Relaxed structures from a DFT study of a Si dangling bond (backed by three Si) near the interface of SiO2 on Si(001) (model 3)

They can include metastable forms and reference structures, such as a clean host or a free molecule. Learned potentials proposed many of the starting structures, and made any amorphous part.

A reaction's end (ClH6O69Si133, net moment 1 μB), relaxed in r2SCAN:
209
Lattice="10.8886 0 0 0 10.8886 0 0.5359 0.1607 30.0152" pbc="T T T"
H 1.937 2.476 0.043
O 2.811 8.193 0.131
O 8.363 2.639 0.202
Si 4.436 4.153 0.627
Si 1.663 7.094 0.588
Si 3.916 9.335 0.596
Si 7.246 1.549 0.744
Si 7.431 7.806 0.688
Si 1.397 1.333 0.778
Si 9.511 3.639 0.835
Si 9.279 9.275 0.824
H 7.778 6.286 1.052
Si 2.826 5.411 1.844
Si 2.869 0.015 1.998
Si 5.701 2.779 2.042
Si 0.134 8.201 1.995
Si 5.539 8.288 1.965
Si 8.299 0.02 2.163
Si 0.068 2.534 2.226
Si 8.5 5.201 2.195
Si 4.259 1.39 3.338
Si 1.493 4.075 3.319
Si 4.244 6.748 3.261
Si 9.724 6.795 3.393
Si 1.494 9.553 3.379
Si 6.848 9.586 3.444
Si 6.984 4.052 3.51
Si 9.621 1.281 3.607
Si 2.867 2.734 4.697
Si 0.169 5.422 4.748
Si 5.566 5.451 4.738
Si 2.885 8.133 4.66
Si 8.273 8.16 4.702
Si 5.544 0.051 4.803
Si 0.157 10.824 4.84
Si 8.29 2.698 4.886
Si 1.518 1.365 6.103
Si 4.22 4.077 6.096
Si 9.697 4.079 6.142
Si 1.541 6.79 6.084
Si 6.938 6.806 6.099
Si 4.191 9.507 6.086
Si 9.643 9.468 6.13
Si 6.921 1.345 6.2
Si 0.158 2.703 7.486
Si 5.564 2.736 7.493
Si 2.876 5.435 7.472
Si 8.307 5.438 7.459
Si 0.146 8.12 7.453
Si 5.573 8.171 7.457
Si 2.848 10.873 7.459
Si 8.304 10.851 7.502
Si 4.201 1.358 8.813
Si 1.519 4.063 8.833
Si 6.952 4.086 8.837
Si 4.231 6.805 8.841
Si 9.678 6.774 8.822
Si 1.479 9.511 8.816
Si 6.921 9.516 8.848
Si 9.666 1.344 8.851
Si 2.877 2.711 10.2
Si 8.299 2.718 10.209
Si 5.603 5.444 10.2
Si 11.033 5.406 10.178
Si 8.297 8.13 10.156
Si 2.848 8.172 10.189
Si 5.552 10.915 10.175
Si 11.027 10.862 10.2
Si 1.522 1.339 11.545
Si 1.507 6.759 11.532
Si 9.63 9.483 11.516
Si 4.195 9.573 11.542
Si 6.883 1.386 11.56
Si 4.252 4.076 11.56
Si 9.683 4.072 11.568
Si 6.969 6.796 11.565
Si 10.965 8.071 12.846
Si 5.585 8.21 12.837
Si 8.216 10.832 12.824
Si 11.063 2.695 12.886
Si 2.912 5.44 12.909
Si 8.33 5.436 12.947
Si 5.574 2.762 13.004
Si 2.857 10.91 12.97
Si 9.595 1.301 14.086
Si 1.433 9.417 14.142
Si 1.567 4.047 14.249
Si 4.283 6.88 14.223
Si 6.891 9.517 14.273
Si 4.212 1.401 14.396
Si 6.975 4.146 14.369
Si 9.67 6.78 14.352
Si 10.891 10.742 15.393
Si 2.816 8.162 15.538
Si 8.385 2.664 15.557
Si 11.107 5.381 15.617
Si 5.77 5.753 15.669
Si 8.274 8.193 15.656
Si 5.587 10.896 15.695
Si 3.061 2.968 15.77
O 1.083 0.893 16.063
Si 10.12 3.632 16.808
Si 7.272 1.141 16.949
Si 4.224 4.624 16.887
Si 1.796 6.554 16.916
Si 3.999 9.627 16.898
Si 9.416 9.756 16.925
Si 0.84 1.992 17.23
O 2.354 2.59 17.261
Si 6.915 7.134 17.262
O 3.018 5.599 17.45
O 8.352 10.898 17.458
H 3.088 10.559 17.623
O 6.756 1.988 18.247
O 5.016 3.999 18.164
H 9.723 3.996 18.181
O 1.083 7.205 18.228
O 9.998 8.989 18.254
Si 5.373 8.534 18.39
O 11.215 1.156 18.518
Si 6.314 3.399 18.904
O 7.555 4.453 18.923
O 9.562 6.424 18.947
Si 10.617 7.665 18.969
Si 7.982 6.023 19.127
O 5.977 9.817 19.245
O 4.763 7.507 19.528
Si 10.925 1.197 20.103
O 9.33 1.133 20.44
O 5.849 3.111 20.408
O 11.022 8.1 20.472
O 0.667 2.573 20.634
O 7.706 6.351 20.709
Si 5.651 10.385 20.735
O 0.709 10.747 20.736
O 4.671 0.777 20.793
O 3.254 2.936 21.014
Si 4.55 7.65 21.134
Si 4.719 2.331 21.252
O 1.577 4.941 21.35
Si 10.941 9.422 21.404
O 7.047 10.862 21.368
Si 1.77 3.323 21.538
O 3.023 7.243 21.475
O 4.917 9.18 21.545
Si 8.603 0.252 21.602
O 9.37 9.717 21.685
O 5.497 6.653 21.976
Si 7.006 6.115 22.158
Si 2.308 6.039 22.287
O 7.008 4.553 22.603
O 5.21 2.534 22.787
O 0.819 9.15 22.79
O 8.754 1.05 22.991
O 1.482 2.815 23.042
O 3.437 5.192 23.083
O 7.695 6.973 23.347
O 1.309 6.649 23.394
Si 6.217 3.526 23.588
H 1.957 3.196 23.786
Si 0.664 8.025 23.936
O 10.01 7.742 24.225
Si 8.092 1.237 24.446
O 7.226 2.604 24.448
O 5.366 4.426 24.633
Si 3.914 5.124 24.617
Si 8.565 7.25 24.683
O 7.16 10.825 24.776
O 3.983 6.614 25.227
O 2.8 4.18 25.328
O 1.361 8.54 25.279
O 9.315 1.405 25.492
O 8.695 5.87 25.535
O 7.945 8.437 25.606
O 5.425 8.832 25.63
H 2.808 10.575 25.729
Si 6.844 9.613 25.813
O 0.762 2.699 26.061
Si 4.524 7.668 26.334
Si 2.148 9.432 26.37
Si 10.17 2.242 26.571
Si 2.009 3.577 26.598
O 9.375 3.614 26.904
Si 8.93 5.172 26.977
O 3.267 8.431 27.018
O 6.854 10.323 27.273
O 3.013 2.625 27.434
O 5.158 4.165 27.392
O 5.359 6.79 27.41
O 1.553 4.812 27.525
O 1.101 9.983 27.474
O 5.302 1.469 27.737
O 10.401 1.245 27.83
O 7.529 5.204 27.768
O 10.104 6.002 27.758
Si 4.498 2.83 28.034
Si 5.963 5.427 28.041
Si 6.111 0.256 28.447
Si 11.154 10.875 28.528
Si 0.539 5.517 28.563
Cl 7.726 7.994 28.683
O 1.355 6.715 29.291
O 10.085 9.924 29.286
O 5.087 10.181 29.261
O 7.188 0.904 29.465
O 4.482 3.113 29.627
O 10.944 4.421 29.643
O 1.252 0.507 29.683
O 5.732 5.408 29.659

A reaction's end (ClH6O69Si133, net moment 1 μB), relaxed in r2SCAN:
209
Lattice="10.8886 0 0 0 10.8886 0 0.5359 0.1607 30.0152" pbc="T T T"
O 2.82 8.174 0.117
O 8.34 2.675 0.211
Si 1.666 7.085 0.597
Si 3.941 9.3 0.593
Si 7.243 1.556 0.737
Si 4.404 4.136 0.659
Si 1.328 1.318 0.762
Si 9.466 3.717 0.827
Si 9.242 9.155 0.882
Si 7.614 7.458 1.194
Si 2.822 5.417 1.87
Si 2.871 0.029 1.967
Si 5.705 2.785 2.049
Si 8.401 5.454 2.022
Si 0.162 8.19 2.026
Si 5.567 8.219 1.97
Si 8.281 10.879 2.132
Si 0.044 2.588 2.219
Si 4.26 1.392 3.331
Si 1.502 4.075 3.34
Si 4.23 6.763 3.289
Si 7.015 4.144 3.431
Si 9.755 6.778 3.413
Si 1.513 9.57 3.375
Si 6.846 9.565 3.435
Si 9.623 1.266 3.566
Si 2.88 2.732 4.697
Si 5.584 5.468 4.734
Si 2.887 8.157 4.674
Si 8.3 8.162 4.691
Si 5.553 0.063 4.788
Si 8.311 2.737 4.81
Si 0.211 5.426 4.774
Si 0.164 10.838 4.83
Si 1.523 1.374 6.101
Si 4.232 4.091 6.087
Si 9.71 4.082 6.128
Si 1.555 6.815 6.1
Si 6.955 6.825 6.094
Si 4.206 9.529 6.088
Si 9.65 9.483 6.126
Si 6.934 1.393 6.151
Si 8.32 5.447 7.446
Si 0.165 2.714 7.483
Si 5.58 2.752 7.481
Si 2.895 5.455 7.47
Si 0.153 8.142 7.457
Si 5.587 8.188 7.452
Si 2.857 10.886 7.457
Si 8.313 10.894 7.471
Si 4.215 1.374 8.803
Si 9.676 1.359 8.846
Si 1.531 4.08 8.823
Si 6.965 4.1 8.83
Si 4.249 6.821 8.84
Si 9.687 6.785 8.814
Si 1.492 9.525 8.817
Si 6.936 9.547 8.826
Si 8.307 8.152 10.139
Si 2.89 2.727 10.19
Si 8.31 2.732 10.204
Si 11.045 5.421 10.17
Si 5.619 5.458 10.195
Si 2.861 8.184 10.187
Si 5.565 10.93 10.167
Si 11.036 10.875 10.196
Si 1.533 1.354 11.536
Si 1.518 6.771 11.527
Si 9.641 9.495 11.51
Si 4.208 9.588 11.536
Si 6.894 1.399 11.555
Si 4.264 4.09 11.553
Si 9.695 4.087 11.561
Si 6.983 6.815 11.554
Si 10.975 8.082 12.841
Si 5.595 8.222 12.83
Si 8.227 10.844 12.82
Si 11.073 2.707 12.879
Si 2.921 5.451 12.903
Si 8.341 5.452 12.937
Si 5.583 2.774 12.998
Si 2.867 10.923 12.962
Si 9.607 1.313 14.082
Si 1.444 9.431 14.135
Si 1.577 4.058 14.243
Si 4.291 6.892 14.215
Si 9.68 6.79 14.347
Si 6.901 9.527 14.267
Si 4.221 1.411 14.391
Si 6.986 4.158 14.359
Si 10.9 10.751 15.39
Si 2.824 8.174 15.532
Si 8.393 2.675 15.551
Si 11.115 5.389 15.612
Si 5.776 5.76 15.659
Si 8.281 8.2 15.651
Si 5.595 10.903 15.689
Si 3.066 2.975 15.765
O 1.092 0.893 16.074
Si 10.129 3.639 16.804
Si 7.279 1.148 16.94
Si 4.23 4.632 16.877
Si 1.803 6.563 16.908
Si 4.008 9.634 16.896
Si 9.422 9.762 16.919
Si 0.848 1.999 17.233
O 2.361 2.599 17.259
Si 6.92 7.137 17.253
O 3.027 5.61 17.444
O 8.362 10.907 17.453
H 3.101 10.564 17.626
O 6.757 1.988 18.241
O 5.022 4.005 18.155
H 9.737 4.004 18.178
O 1.089 7.21 18.223
O 10.005 8.997 18.251
Si 5.381 8.535 18.386
O 0.339 1.171 18.529
Si 6.319 3.402 18.892
O 7.565 4.45 18.905
O 9.566 6.43 18.944
Si 10.623 7.67 18.962
Si 7.987 6.021 19.112
O 5.992 9.815 19.243
O 4.768 7.513 19.53
Si 10.926 1.208 20.111
O 9.331 1.146 20.446
O 5.853 3.121 20.399
O 11.032 8.104 20.467
O 0.665 2.583 20.65
O 7.701 6.336 20.695
Si 5.651 10.397 20.722
O 0.702 10.754 20.749
O 4.665 0.786 20.76
O 3.256 2.955 21.003
Si 4.556 7.664 21.135
Si 4.718 2.337 21.231
O 1.58 4.947 21.392
Si 10.929 9.422 21.4
O 7.038 10.889 21.367
Si 1.776 3.326 21.549
O 3.034 7.246 21.485
O 4.912 9.199 21.54
Si 8.599 0.253 21.596
O 9.351 9.708 21.655
O 5.511 6.683 21.987
Si 7.01 6.112 22.147
Si 2.323 6.051 22.311
O 6.978 4.554 22.604
O 5.203 2.519 22.771
O 0.781 9.152 22.801
O 8.771 1.019 23.002
O 1.51 2.794 23.048
O 3.457 5.213 23.112
O 7.742 6.949 23.323
O 1.339 6.671 23.425
Si 6.204 3.51 23.58
H 1.983 3.176 23.795
Si 0.67 8.039 23.962
O 10.033 7.713 24.294
Si 8.075 1.219 24.438
O 7.231 2.598 24.426
Si 3.902 5.075 24.649
O 5.348 4.371 24.655
Si 8.564 7.235 24.684
O 7.102 10.827 24.739
O 2.761 4.122 25.311
O 3.988 6.532 25.336
O 1.382 8.589 25.285
O 9.269 1.364 25.52
O 7.909 8.45 25.541
O 8.649 5.862 25.558
O 5.394 8.806 25.659
Si 6.811 9.617 25.783
H 2.813 10.594 25.878
O 0.712 2.656 26.114
Si 4.505 7.648 26.381
Si 2.132 9.425 26.444
Si 10.118 2.189 26.616
Si 1.97 3.545 26.6
O 9.327 3.576 26.927
Si 8.911 5.145 26.99
O 3.245 8.392 27.066
O 6.828 10.345 27.236
O 2.981 2.598 27.431
O 5.107 4.159 27.4
O 1.554 4.811 27.505
O 5.406 6.822 27.489
O 1.063 9.924 27.551
O 10.101 5.97 27.749
O 5.265 1.464 27.768
O 7.509 5.192 27.794
O 10.329 1.161 27.86
Si 4.45 2.817 28.058
Si 5.943 5.376 28.071
H 6.7 7.739 28.197
Si 6.111 0.256 28.444
Cl 7.916 8.067 28.537
Si 0.543 5.501 28.559
Si 11.057 10.785 28.59
O 5.131 10.127 29.249
O 1.355 6.694 29.297
O 10.004 9.779 29.311
O 7.192 0.926 29.439
O 4.411 3.123 29.642
O 10.952 4.383 29.614
O 5.713 5.378 29.678
O 1.083 0.424 29.8
H 2.382 2.529 29.904

A reaction's end (ClH6O69Si133, net moment 1 μB), relaxed in r2SCAN:
209
Lattice="10.8886 0 0 0 10.8886 0 0.5359 0.1607 30.0152" pbc="T T T"
H 1.941 2.515 0.075
O 2.802 8.185 0.108
O 8.362 2.656 0.205
Si 4.436 4.109 0.622
Si 1.676 7.078 0.602
Si 3.892 9.323 0.604
Si 7.257 1.548 0.731
Si 8.036 7.33 0.725
Si 1.387 1.363 0.785
Si 9.518 3.668 0.811
Si 9.394 9.209 0.833
H 6.459 7.394 1.476
Si 2.82 5.382 1.844
Si 8.482 5.428 1.95
Si 2.871 0.04 1.999
Si 5.722 2.783 2.046
Si 0.223 8.215 2.054
Si 5.356 8.287 2.127
Si 8.286 10.844 2.1
Si 10.924 2.539 2.232
Si 4.274 1.398 3.338
Si 1.486 4.059 3.326
Si 7.009 4.191 3.39
Si 4.118 6.735 3.36
Si 9.753 6.804 3.387
Si 1.529 9.589 3.423
Si 6.849 9.559 3.434
Si 9.585 1.248 3.57
Si 2.87 2.731 4.698
Si 5.562 5.469 4.734
Si 8.286 8.144 4.697
Si 2.838 8.151 4.745
Si 5.552 0.048 4.789
Si 8.284 2.756 4.788
Si 0.181 5.423 4.752
Si 0.138 10.843 4.844
Si 1.507 1.377 6.104
Si 6.916 1.403 6.143
Si 4.215 4.089 6.091
Si 9.688 4.08 6.12
Si 1.495 6.805 6.128
Si 6.931 6.819 6.1
Si 4.2 9.523 6.105
Si 9.628 9.48 6.129
Si 8.298 5.44 7.448
Si 0.148 2.717 7.483
Si 5.555 2.747 7.484
Si 2.869 5.45 7.473
Si 10.997 8.136 7.48
Si 5.574 8.184 7.468
Si 2.838 10.884 7.461
Si 8.291 10.898 7.468
Si 4.193 1.371 8.81
Si 9.66 1.358 8.845
Si 1.511 4.077 8.831
Si 6.944 4.092 8.832
Si 4.225 6.817 8.843
Si 9.652 6.778 8.831
Si 1.47 9.52 8.82
Si 6.92 9.551 8.834
Si 2.869 2.723 10.197
Si 8.292 2.728 10.206
Si 11.024 5.417 10.178
Si 5.597 5.453 10.197
Si 2.84 8.181 10.191
Si 8.282 8.151 10.151
Si 5.544 10.928 10.174
Si 11.018 10.873 10.199
Si 1.514 1.349 11.542
Si 1.5 6.768 11.533
Si 9.624 9.492 11.515
Si 4.189 9.583 11.541
Si 6.876 1.395 11.559
Si 4.245 4.085 11.558
Si 9.676 4.081 11.567
Si 6.958 6.811 11.559
Si 10.958 8.08 12.846
Si 5.575 8.219 12.838
Si 8.209 10.84 12.824
Si 11.056 2.703 12.885
Si 2.905 5.448 12.909
Si 8.322 5.449 12.941
Si 5.566 2.77 13.003
Si 2.85 10.919 12.968
Si 9.59 1.306 14.086
Si 1.429 9.425 14.141
Si 1.562 4.052 14.248
Si 4.277 6.886 14.224
Si 6.886 9.522 14.274
Si 4.205 1.407 14.397
Si 6.97 4.154 14.364
Si 9.664 6.786 14.351
Si 10.885 10.747 15.395
Si 2.811 8.17 15.536
Si 8.379 2.671 15.554
Si 11.1 5.384 15.615
Si 5.765 5.756 15.667
Si 8.268 8.197 15.657
Si 5.581 10.9 15.696
Si 3.054 2.972 15.772
O 1.077 0.896 16.069
Si 10.114 3.636 16.808
Si 7.266 1.146 16.946
Si 4.22 4.628 16.886
Si 1.791 6.558 16.909
Si 3.996 9.628 16.902
Si 9.41 9.759 16.927
Si 0.832 1.995 17.236
O 2.346 2.595 17.263
Si 6.914 7.131 17.263
O 3.014 5.605 17.445
O 8.348 10.903 17.456
H 3.087 10.559 17.63
O 6.749 1.991 18.244
O 5.011 4.004 18.165
H 9.714 4.001 18.179
O 1.077 7.21 18.219
O 9.99 8.992 18.258
Si 5.371 8.527 18.388
O 11.207 1.16 18.524
Si 6.307 3.4 18.905
O 7.55 4.452 18.928
O 9.56 6.424 18.944
Si 10.614 7.666 18.966
Si 7.981 6.02 19.133
O 5.979 9.806 19.246
O 4.764 7.496 19.525
Si 10.921 1.189 20.111
O 5.839 3.107 20.407
O 9.328 1.119 20.454
O 11.029 8.093 20.469
O 0.661 2.563 20.648
O 7.718 6.343 20.718
Si 5.655 10.369 20.738
O 0.712 10.738 20.737
O 4.679 0.764 20.794
O 3.25 2.914 21.025
Si 4.554 7.633 21.132
Si 4.72 2.317 21.255
O 1.58 4.925 21.358
Si 10.95 9.41 21.406
O 7.051 10.836 21.376
Si 1.768 3.308 21.549
O 3.029 7.225 21.473
O 4.918 9.163 21.545
Si 8.605 0.229 21.613
O 9.378 9.698 21.69
O 5.502 6.635 21.97
Si 7.011 6.098 22.164
Si 2.317 6.023 22.29
O 7.017 4.532 22.602
O 5.218 2.516 22.788
O 0.834 9.135 22.789
O 8.751 1.013 23.009
O 1.48 2.804 23.054
O 3.45 5.175 23.08
O 1.326 6.635 23.402
O 7.686 6.95 23.365
Si 6.229 3.505 23.589
H 1.967 3.175 23.797
Si 0.669 8.01 23.935
O 10.011 7.723 24.197
Si 8.1 1.214 24.466
O 7.23 2.58 24.453
O 5.38 4.409 24.632
Si 3.927 5.103 24.614
Si 8.579 7.223 24.688
O 7.179 10.805 24.833
O 3.994 6.59 25.23
O 2.816 4.151 25.32
O 1.345 8.525 25.29
O 9.332 1.398 25.497
O 8.731 5.841 25.532
O 7.973 8.4 25.632
O 5.451 8.801 25.64
H 2.831 10.541 25.69
Si 6.872 9.571 25.849
O 0.77 2.693 26.081
Si 4.537 7.643 26.337
Si 2.164 9.418 26.358
Si 10.179 2.229 26.586
Si 2.023 3.571 26.6
O 9.379 3.595 26.923
Si 8.945 5.156 26.983
O 3.279 8.413 27.009
O 6.878 10.236 27.331
O 3.02 2.614 27.44
O 5.186 4.124 27.389
O 5.365 6.764 27.419
O 1.582 4.832 27.503
O 1.144 9.999 27.469
O 5.298 1.415 27.712
O 10.397 1.22 27.838
O 7.54 5.2 27.763
O 10.112 5.984 27.775
Si 4.516 2.79 28.025
Si 5.972 5.398 28.043
Si 6.123 0.228 28.456
Si 11.182 10.867 28.53
Si 0.559 5.497 28.563
Cl 7.633 7.889 28.955
O 1.353 6.691 29.318
O 10.144 9.887 29.294
O 5.108 10.169 29.299
O 7.189 0.936 29.44
O 4.502 3.06 29.621
O 10.997 4.344 29.6
O 1.276 0.535 29.673
O 5.731 5.362 29.658

A reaction's end (ClH6O69Si133, net moment 1 μB), relaxed in r2SCAN:
209
Lattice="10.8886 0 0 0 10.8886 0 0.5359 0.1607 30.0152" pbc="T T T"
O 2.826 8.174 0.116
O 8.346 2.683 0.21
Si 4.395 4.119 0.636
Si 1.683 7.076 0.594
Si 3.942 9.291 0.622
Si 1.288 1.257 0.757
Si 7.249 1.574 0.757
Si 9.466 3.734 0.825
Si 7.527 7.46 0.998
Si 9.203 9.108 1.07
Si 2.837 5.416 1.859
Si 2.856 0.012 1.969
Si 5.687 2.783 2.039
Si 8.377 5.485 1.964
Si 0.183 8.167 2.043
Si 5.559 8.237 2.007
Si 8.277 0.024 2.164
Si 0.06 2.608 2.196
Si 4.24 1.395 3.321
Si 1.509 4.084 3.33
Si 4.222 6.765 3.295
Si 7.002 4.164 3.396
Si 9.73 6.778 3.402
Si 1.508 9.568 3.39
Si 6.84 9.588 3.458
Si 9.643 1.294 3.567
Si 2.872 2.738 4.687
Si 5.577 5.468 4.726
Si 2.88 8.15 4.674
Si 8.294 8.17 4.682
Si 5.524 0.069 4.787
Si 8.297 2.761 4.78
Si 0.185 5.415 4.751
Si 0.158 10.843 4.829
Si 1.518 1.38 6.095
Si 6.922 1.408 6.125
Si 4.223 4.094 6.077
Si 9.693 4.082 6.121
Si 1.53 6.812 6.081
Si 6.946 6.83 6.084
Si 4.189 9.528 6.088
Si 9.639 9.49 6.115
Si 8.309 5.451 7.436
Si 0.138 8.144 7.443
Si 5.575 8.189 7.443
Si 8.295 10.902 7.449
Si 0.151 2.716 7.472
Si 5.57 2.757 7.467
Si 2.876 5.456 7.451
Si 2.845 10.89 7.452
Si 4.207 1.378 8.793
Si 9.661 1.36 8.832
Si 1.518 4.082 8.811
Si 6.953 4.103 8.818
Si 4.231 6.823 8.824
Si 9.675 6.79 8.804
Si 1.478 9.527 8.806
Si 6.924 9.553 8.812
Si 8.295 8.158 10.126
Si 2.878 2.73 10.177
Si 8.298 2.735 10.192
Si 11.034 5.425 10.159
Si 5.603 5.461 10.181
Si 2.848 8.187 10.175
Si 5.554 10.933 10.158
Si 11.021 10.877 10.184
Si 1.521 1.356 11.523
Si 6.883 1.402 11.547
Si 4.252 4.092 11.543
Si 9.684 4.09 11.55
Si 1.507 6.774 11.519
Si 6.968 6.82 11.539
Si 9.628 9.497 11.501
Si 4.196 9.59 11.525
Si 10.964 8.087 12.833
Si 5.584 8.226 12.821
Si 8.217 10.846 12.813
Si 11.063 2.71 12.869
Si 2.912 5.454 12.895
Si 8.328 5.456 12.925
Si 5.571 2.777 12.989
Si 2.856 10.927 12.952
Si 9.599 1.315 14.073
Si 1.434 9.435 14.128
Si 1.568 4.059 14.235
Si 4.284 6.895 14.209
Si 6.976 4.162 14.35
Si 9.669 6.794 14.337
Si 6.891 9.53 14.262
Si 4.209 1.414 14.384
Si 10.889 10.753 15.385
Si 8.383 2.678 15.54
Si 2.816 8.177 15.524
Si 11.106 5.392 15.601
Si 8.271 8.202 15.647
Si 5.77 5.763 15.656
Si 5.586 10.907 15.684
Si 3.056 2.978 15.762
O 1.078 0.894 16.078
Si 10.117 3.646 16.793
Si 7.271 1.155 16.935
Si 4.223 4.635 16.874
Si 1.795 6.566 16.898
Si 4.001 9.635 16.891
Si 9.412 9.765 16.915
Si 0.833 2.006 17.23
O 2.348 2.604 17.255
Si 6.916 7.14 17.256
O 3.019 5.613 17.437
O 8.353 10.912 17.449
H 3.094 10.565 17.622
O 6.756 1.999 18.238
O 5.016 4.012 18.155
H 9.717 4.016 18.164
O 1.08 7.214 18.212
O 9.996 9.002 18.249
Si 5.375 8.538 18.382
O 11.209 1.186 18.532
Si 6.312 3.409 18.894
O 7.555 4.462 18.923
O 9.562 6.438 18.951
Si 10.62 7.677 18.958
Si 7.983 6.031 19.128
O 5.98 9.82 19.243
O 4.766 7.514 19.527
Si 10.92 1.214 20.115
O 5.845 3.122 20.399
O 9.328 1.148 20.467
O 11.04 8.111 20.461
O 0.66 2.588 20.658
O 7.715 6.346 20.718
Si 5.649 10.392 20.727
O 0.705 10.761 20.745
O 4.669 0.784 20.781
O 3.252 2.948 21.018
Si 4.556 7.657 21.132
Si 4.718 2.338 21.242
O 1.573 4.952 21.382
Si 10.941 9.426 21.397
O 7.041 10.87 21.372
O 3.03 7.25 21.481
O 4.917 9.189 21.544
Si 8.6 0.242 21.608
Si 1.771 3.332 21.553
O 9.364 9.705 21.664
O 5.504 6.663 21.978
Si 7.009 6.114 22.163
Si 2.32 6.052 22.303
O 7.006 4.552 22.619
O 5.212 2.528 22.778
O 0.804 9.156 22.795
O 8.753 0.994 23.025
O 1.497 2.817 23.058
O 3.455 5.202 23.088
O 1.342 6.673 23.427
O 7.697 6.968 23.361
Si 6.218 3.511 23.59
H 1.986 3.2 23.794
Si 0.665 8.041 23.95
O 10.015 7.733 24.243
O 7.223 2.577 24.447
Si 8.081 1.205 24.468
O 5.363 4.396 24.647
Si 3.919 5.107 24.623
Si 8.573 7.225 24.695
O 7.151 10.8 24.836
O 2.785 4.164 25.309
O 3.995 6.588 25.256
O 1.334 8.588 25.302
O 9.302 1.373 25.522
O 8.711 5.834 25.527
O 7.959 8.399 25.648
O 5.43 8.812 25.698
Si 6.858 9.576 25.867
H 2.797 10.588 25.855
O 0.762 2.655 26.087
Si 4.529 7.631 26.375
Si 2.146 9.407 26.428
Si 10.167 2.213 26.587
Si 2.018 3.548 26.588
O 9.386 3.585 26.925
Si 8.946 5.148 26.976
O 3.254 8.382 27.043
O 6.918 10.259 27.345
O 3.037 2.574 27.375
O 5.183 4.108 27.405
O 5.368 6.75 27.443
O 1.582 4.784 27.523
O 1.1 9.919 27.577
O 10.133 5.989 27.73
O 10.389 1.184 27.845
O 5.309 1.427 27.785
O 7.541 5.175 27.757
Si 4.489 2.791 28.05
Si 5.976 5.376 28.057
Si 6.142 0.224 28.489
Si 0.563 5.499 28.554
Si 11.088 10.811 28.561
H 9.272 9.251 28.703
Cl 7.737 7.821 28.916
O 9.924 9.767 29.232
O 1.369 6.698 29.29
O 5.129 10.139 29.291
O 7.231 0.902 29.47
O 4.353 3.115 29.63
O 10.95 4.389 29.604
H 2.31 2.316 29.726
O 5.745 5.338 29.668
O 0.908 0.304 29.935
